DFT results

crystal; symmetry; case; functional; result
ScHfCuGa; F-43m; -; DFT-r2SCAN; "single-crystal elastic constant C11 143 GPa; single-crystal elastic constant C12 97.2 GPa; single-crystal elastic constant C44 68.9 GPa"
Ca2BiNbO6; Cmc21; -; DFT-r2SCAN; "single-crystal elastic constant C11 136 GPa; single-crystal elastic constant C12 21.7 GPa; single-crystal elastic constant C13 46.1 GPa; single-crystal elastic constant C22 76.4 GPa; single-crystal elastic constant C23 34.7 GPa; single-crystal elastic constant C33 180 GPa"
Sr2Au6SiAs; Pmmn; -; DFT-r2SCAN; "electric field gradient V_zz at As -6.81 ×10²¹ V/m²; (V_xx − V_yy)/V_zz at the As site 0.67; magnitude of C_Q(As) 51.2 MHz; As NQR frequency ν_NQR (highest line) 27.4 MHz"
Ag4RhF7; C2/m; -; DFT-r2SCAN; "shortest Rh–F bond length 1.97 Å; shortest Ag–F bond length 2.24 Å"
Sc6MgAl3; P21/m; -; DFT-r2SCAN; "mean atoms-in-molecules (AIM) charge on Sc 1.07 e; mean atoms-in-molecules (AIM) charge on Al -2.01 e"
Fr2LiH3; Cmcm; -; DFT-r2SCAN; non-SOC r2SCAN band gap 3.21 eV
K2BiNpO6; Fm-3m; 237Np Mössbauer spectrum; DFT-r2SCAN; "Np IS vs. NpAl2 -79 mm/s; quadrupolar coupling constant at the Np nucleus 0.00 mm/s"
TaPt9Zn2; P4/mmm; -; DFT-r2SCAN; "electronic density of states N(E_F) with SO coupling 0.66 per eV per atom; atomisation energy per atom including spin-orbit effects 5.26 eV per atom"
Nb3AlN; Cmcm; -; DFT-r2SCAN; N(E_F) 0.49 per eV per atom
Sc3AuAl2; P4/mmm; -; DFT-r2SCAN; "mean atoms-in-molecules (AIM) charge on Sc 1.43 e; mean atoms-in-molecules (AIM) charge on Au -1.85 e; mean atoms-in-molecules (AIM) charge on Al -1.22 e"
Mg2TiTaN4; P2/m; -; DFT-r2SCAN; "magnitude of C_Q(Ta) 405 MHz; Ta NQR frequency ν_NQR (highest line) 81.6 MHz"
RbCuCoSe3; P21/m; -; DFT-r2SCAN; "Bader volume averaged over Rb sites 27.8 Å3; Bader volume averaged over Cu sites 12.8 Å3; Bader volume averaged over Co sites 10.5 Å3; Bader volume averaged over Se sites 28.5 Å3"
Ni3Pd4Cu2; C2/m; -; DFT-r2SCAN; "per-atom electron population of the occupied Ni(3d) states 8.7; nickel 3d band centre (filled states only, Fermi level at zero) -2.03 eV; per-atom electron population of the occupied Pd(4d) states 9.4; palladium 4d band centre (filled states only, Fermi level at zero) -3.08 eV; per-atom electron population of the occupied Cu(3d) states 9.8; copper 3d band centre (filled states only, Fermi level at zero) -2.62 eV"
ordered Cs0.5K0.5PbAs; P3m1; -; r2SCAN shifted to the HSE06 gap with spin–orbit coupling; "n_⊥c (λ = 589 nm) 3.82; c-axis refractive index at 589 nm 2.89"
Pd6CuSn2; P42/mnm; 119Sn Mössbauer spectrum; DFT-r2SCAN; "Sn Mössbauer isomer shift with respect to CaSnO3 or SnO2 1.42 mm/s; ΔE_Q(Sn) 0.33 mm/s; electric field gradient V_zz at Sn -4.02 ×10²¹ V/m²; (V_xx − V_yy)/V_zz at the Sn site 0.07"
CsAtF2; R-3m; -; r2SCAN shifted to the HSE06 gap with spin–orbit coupling; "n_⊥c (λ = 589 nm) 1.60; c-axis refractive index at 589 nm 1.72"
TiMoCrMn; F-43m; -; DFT-r2SCAN; "shortest Mo–Cr bond length 2.59 Å; shortest Ti–Cr bond length 2.59 Å; shortest Ti–Mn bond length 2.59 Å"
K3Tb2TmSe6; C2/m; -; r2SCAN+rVV10; enthalpy of formation -2.1 eV per atom
apatite-type barium chloride phosphate; -; -; DFT-r2SCAN; "m_e* (∥ ab) 1.5 m_0; electron effective mass along c 0.50 m_0"
K2NaAsI6; R3; -; r2SCAN+rVV10; "per-atom electron population of the occupied K(3p) states 6.0; occupied K 3p band center relative to the valence band maximum -12.86 eV; per-atom electron population of the occupied As(4s) states 2.0; occupied As 4s band center relative to the valence band maximum -9.83 eV; per-atom electron population of the occupied As(4p) states 2.6; per-atom electron population of the occupied I(5p) states 5.4"
Ca3NiAl3Si2; P-62m; -; DFT-r2SCAN; enthalpy of formation -0.5 eV per atom
Zr5AuBi3; P63/mcm; -; DFT-r2SCAN; "Bader volume averaged over Zr sites 17.2 Å3; Bader volume averaged over Au sites 24.6 Å3; Bader volume averaged over Bi sites 31.1 Å3"
C2H8BiGeNS4; P21; -; r2SCAN+rVV10; "hole mass along the b-axis 1.2 m_0; m_h* along a 2.3 m_0"
TlMoOI4; C2; -; r2SCAN+U+rVV10; "conduction-band effective mass along b 1.6 m_0; electron effective mass at 23° from [101] 6.0 m_0; electron effective mass at 9° from [10−1] 50 m_0"